DFT results

Calculations on a Ni-on-Cd substitution (Ni<sub>Cd</sub>) in zinc-blende CdS (atoms exchanged with reservoirs of the pure elements) with rev-vdW-DF2 with HSE06 band edges (remark: not checked against measurements) yield a formation energy with Fermi level in mid gap of 1.56 eV and a most stable charge with Fermi level in mid gap of 0.00 e. Calculations on a Ta-on-Hf substitution (Ta<sub>Hf</sub>) in ordered Hf<sub>0.5</sub>Zr<sub>0.5</sub>O<sub>2</sub> in P-1 (ordered alloy, chemical potentials referenced to the elemental phases) with r2SCAN with HSE06 band edges (remark: not checked against measurements) yield a formation energy with Fermi level in mid gap of 1.54 eV and a most stable charge with Fermi level in mid gap of 1 e. Calculations on a vanadium-on-Zn substitution in ZnO (atoms exchanged with reservoirs of the pure elements) with r2SCAN with HSE06 band edges (remark: not checked against measurements) yield a formation energy with Fermi level in mid gap of -2.89 eV and a most stable charge with Fermi level in mid gap of 2 e. With r2SCAN with HSE06 band edges, we obtain for an O substitutional (O<sub>Si</sub>) in Si (atoms exchanged with reservoirs of the pure elements) (remark: not checked against measurements) a formation energy with Fermi level in mid gap of -0.46 eV and a most stable charge with Fermi level in mid gap of 0.00 e. With DFT-HSE06, we obtain for interstitial H (H<sub>i</sub>) in alpha-AlF<sub>3</sub> (atoms exchanged with reservoirs of the pure elements) (remark: not checked against measurements) a formation energy with Fermi level in mid gap of 1.28 eV, a most stable charge with Fermi level in mid gap of 1 e, a formation energy with Fermi level at valence band top (charge +1) of -3.99 eV, a formation energy with Fermi level at valence band top (charge 0) of 2.88 eV and a formation energy with Fermi level at valence band top (charge -1) of 10.74 eV. Calculations on a Zr-on-Ge substitution (Zr<sub>Ge</sub>) in quartz-type GeO<sub>2</sub> (atoms exchanged with reservoirs of the pure elements) with r2SCAN with HSE06 band edges (remark: not checked against measurements) yield a formation energy with Fermi level in mid gap of -4.67 eV and a most stable charge with Fermi level in mid gap of 0.00 e. Calculations on interstitial Au (Au<sub>i</sub>) in α-quartz SiO<sub>2</sub> (atoms exchanged with reservoirs of the pure elements) with r2SCAN with HSE06 band edges (remark: a lower state may be missing; not checked against measurements) yield a formation energy with Fermi level in mid gap of 4.11 eV and a most stable charge with Fermi level in mid gap of 1 e. Calculations on interstitial Au (Au<sub>i</sub>) in zinc-blende SiC (atoms exchanged with reservoirs of the pure elements) with DFT-HSE06 (remark: a lower state may be missing; not checked against measurements) yield a formation energy with Fermi level in mid gap of 9.29 eV, a most stable charge with Fermi level in mid gap of 1 e and a formation energy with Fermi level at valence band top (charge +1) of 8.18 eV. With DFT-HSE06, we obtain for P on Ga's site in α-Ga2O3 in R-3c (with the pure elements as reservoirs) (remark: not checked against measurements) a formation energy with Fermi level in mid gap of -0.29 eV, a most stable charge with Fermi level in mid gap of 2 e and a formation energy with Fermi level at valence band top (charge +2) of -4.93 eV. With DFT-HSE06, we obtain for an Er substitutional in germanium (Ge) (Δμi = 0 for all elements, relative to the elemental phases) (remark: an unsure finite-size correction; the guest's 4f shell is frozen; not checked against measurements) a formation energy with Fermi level in mid gap of 1.40 eV, a most stable charge with Fermi level in mid gap of -1 e and a formation energy with Fermi level at valence band top (charge -1) of 1.78 eV. With r2SCAN with HSE06 band edges, we obtain for a P-on-Zr substitution (P<sub>Zr</sub>) in ZrO<sub>2</sub> in P4<sub>2</sub>/nmc (atoms exchanged with reservoirs of the pure elements) (remark: not checked against measurements) a formation energy with Fermi level in mid gap of 4.78 eV and a most stable charge with Fermi level in mid gap of 1 e. With rev-vdW-DF2 with HSE06 band edges, we obtain for interstitial P (P<sub>i</sub>) in rutile (TiO<sub>2</sub>) (atoms exchanged with reservoirs of the pure elements) (remark: a lower state may be missing; an unsure finite-size correction; not checked against measurements) a formation energy with Fermi level in mid gap of -4.17 eV and a most stable charge with Fermi level in mid gap of 5 e. With r2SCAN with HSE06 band edges, we obtain for interstitial Al (Al<sub>i</sub>) in tetragonal PbTiO<sub>3</sub> in P4mm (atoms exchanged with reservoirs of the pure elements) (remark: a lower state may be missing; not checked against measurements) a formation energy with Fermi level in mid gap of -2.14 eV and a most stable charge with Fermi level in mid gap of 3 e. With DFT-HSE06, we obtain for Ti on Si's site in beta-Si3N4 in P63/m (with the pure elements as reservoirs) (remark: a hybrid suits this metal reservoir poorly; not checked against measurements) a formation energy with Fermi level in mid gap of 0.05 eV, a most stable charge with Fermi level in mid gap of 0.00 e, a formation energy with Fermi level at valence band top (charge 0) of 0.05 eV, a formation energy with Fermi level at valence band top (charge -1) of 3.63 eV and a formation energy with Fermi level at valence band top (charge -2) of 9.04 eV. Calculations on interstitial Pd in rutile SnO2 in P42/mnm (with the pure elements as reservoirs) with r2SCAN with HSE06 band edges (remark: a lower state may be missing; not checked against measurements) yield a formation energy with Fermi level in mid gap of 2.48 eV and a most stable charge with Fermi level in mid gap of 2 e. Calculations on interstitial Ni (Ni<sub>i</sub>) in ZnTe (atoms exchanged with reservoirs of the pure elements) with rev-vdW-DF2 with HSE06 band edges (remark: a lower state may be missing; not checked against measurements) yield a formation energy with Fermi level in mid gap of 1.63 eV and a most stable charge with Fermi level in mid gap of 0.00 e.